Calculated properties

compound, symmetry, system, functional, remark, formation energy [eV]
MoRh2, Cmcm, "neutral Rh vacancy (next to 6 Mo and 6 Rh), 36-atom cell, Rh-rich", DFT-PBEsol, -, 2.88
Sc4IrAl3, Pmmm, "neutral V_Al (next to 6 Al and 8 Sc), supercell size: 32 atoms, reference: pure elements", MS-B86bl, doubtful: it includes the strain energy of another functional's geometry, 1.59
GaAl7As4Sb4, R3, "neutral V_Al (site 2 of 3), supercell size: 32 atoms, reference: pure elements", DFT-HSE06, doubtful: it includes the strain energy of another functional's geometry, 2.66
Fe4Ni3, P-1, "neutral V_Fe (site 1 of 5), 28-atom simulation cell, Fe-rich chemical potentials", DFT-HSE06, doubtful: it includes the strain energy of another functional's geometry, 1.18
TiRhPdCu, Pmmm, "neutral Pd_Ti, supercell size: 32 atoms, reference: pure elements", PET-MAD-S 1.6 (machine-learned potential), -, 1.78
Ca2Ir3Si, R-3m, "neutral H_i, supercell size: 24 atoms, reference: pure elements", optB86b-vdW, doubtful: it includes the strain energy of another functional's geometry, -0.01
Y2HfN3, I4/mmm, "neutral Hf-on-Y antisite, 30-atom cell, from the pure elements", DFT-PBEsol, -, -0.12
Hf3TiSe4Te4, P3m1, "neutral Hf_Te (site 4 of 4), supercell size: 36 atoms, reference: pure elements", optB88-vdW, doubtful: it includes the strain energy of another functional's geometry, 3.46
Ta3Nb5P8, Cm, "neutral V_P (site 4 of 8), supercell size: 32 atoms, reference: pure elements", r²SCAN+SOC, doubtful: it includes the strain energy of another functional's geometry, 4.44
Ba2La2NiTe2O12, R-3, "neutral V_La, supercell size: 38 atoms, reference: pure elements", DFT-r2SCAN, -, 14.07
Sr3CaO4, Pm-3m, "neutral V_O (next to 2 Ca and 4 Sr), supercell size: 32 atoms, reference: pure elements", r²SCAN+rVV10, -, 6.98
TaPd14Cu, P4/mmm, "neutral Cu_Pd (site 3 of 5), supercell size: 32 atoms, reference: pure elements", r²SCAN+SOC, doubtful: it includes the strain energy of another functional's geometry, 0.03
Y3Pt2Zn9, C2/m, "neutral V_Zn (9-fold site), supercell size: 28 atoms, reference: pure elements", PET-OMat-S (machine-learned potential), -, 0.91
ScPdCu, Cmcm, "neutral Sc_Cu, supercell size: 36 atoms, reference: pure elements", DFT-HSE06, doubtful: it includes the strain energy of another functional's geometry, -0.28
Ti8Sn, I4/mmm, "neutral V_Ti (next to 1 Sn and 11 Ti), 27-atom simulation cell, Sn-rich chemical potentials", r²SCAN+SOC, doubtful: it includes the strain energy of another functional's geometry, 2.45
Al3PSb2, P3m1, "neutral V_Sb (site 2 of 4), supercell size: 36 atoms, reference: pure elements", PBEsol+D3(BJ), doubtful: it includes the strain energy of another functional's geometry, 3.29
Na2SnF6, P-31m, "neutral Sn_Na, supercell size: 27 atoms, reference: pure elements", DFT-PBEsol, -, 4.22
Mg2Pt9Ni, P4/mmm, "neutral Pt_Mg, supercell size: 48 atoms, reference: pure elements", DFT-r2SCAN, -, 2.31
Au4Ag7Sb, C2/m, "neutral Ag vacancy (site 1 of 4), 36-atom cell, from the pure elements", DFT-HSE06, doubtful: it includes the strain energy of another functional's geometry, 0.82
W2Ag2CuAl3, P4mm, "neutral Cu_Ag, supercell size: 32 atoms, reference: pure elements", r²SCAN+SOC, doubtful: it includes the strain energy of another functional's geometry, -0.40
Sn2GeSiO8, P2/m, "neutral Si_Sn, supercell size: 48 atoms, reference: pure elements", SOGGA11, doubtful: it includes the strain energy of another functional's geometry, -2.38
SiSn, Pmm2, "neutral Si vacancy (site 3 of 6), 24-atom cell, Si-rich", SevenNet-0 (machine-learned potential), doubtful: it relaxed to a cell whose proportions differ from the given one's by over 8%, -0.05
Ca3Ni4Sn4, I-43m, "neutral Ca_Sn, supercell size: 33 atoms, reference: pure elements", DFT-r2SCAN, -, 1.48
MgAgP, F-43m, "neutral V_Mg, supercell size: 24 atoms, reference: pure elements", SOGGA11, doubtful, 2.61
In5Al3Sb8, Cm, "neutral Al_i, supercell size: 48 atoms, reference: pure elements", DFT-PBEsol, -, 1.72
Cd4Zn2Se5Te, Cm, "neutral V_Zn (next to 2 Se and 2 Te), supercell size: 36 atoms, reference: pure elements", r²SCAN+D4, doubtful: it includes the strain energy of another functional's geometry, 3.32
YbBi2O4I, P4/mmm, "neutral I-on-Yb antisite, 32-atom cell, from the pure elements", SevenNet-l3i5 (machine-learned potential), -, 4.43
Pd3ZnO6, Cmmm, "neutral V_Pd (6-fold site), supercell size: 40 atoms, reference: pure elements", DFT-PBEsol, -, 5.25
Rb2KPdF6, I4/m, "neutral F interstitial, 30-atom cell, from the pure elements", DFT-HSE06, doubtful: it includes the strain energy of another functional's geometry, -0.94
Sc7GaN8, C2/m, "neutral V_Sc (site 2 of 4), supercell size: 32 atoms, reference: pure elements", DFT (LDA), doubtful: it includes the strain energy of another functional's geometry, 10.01
GaAl3As4, Cm, "neutral Al_As (site 1 of 8), supercell size: 32 atoms, reference: pure elements", DFT-r2SCAN, doubtful, 3.85
KNbO3, Amm2, "neutral O_i, supercell size: 30 atoms, reference: pure elements", DFT-HSE06, doubtful: it includes the strain energy of another functional's geometry, 1.82